Calculated properties

We ran hybrid DFT (HSE06) on Te in place of Ge or Si at the interface of Si on Si0.75Ge0.25(001) (1.66×10¹⁴ per cm²) (remark: the alloy is an ordered stand-in) and found that its interface segregation energy with respect to a bulk-like site in Si0.75Ge0.25 is -0.07 eV, its impurity energy at the interface relative to the Si interior is -0.01 eV and its energy to move the impurity from the Si0.75Ge0.25 interior to the silicon interior is -0.06 eV.
We ran r2SCAN+rVV10 on the MnAl(201)/hexagonal BN(0001) interface (remark: this method failed a lab check: work of separation) and found that its work per unit area to separate the interface into two free surfaces is 0.37 J m⁻².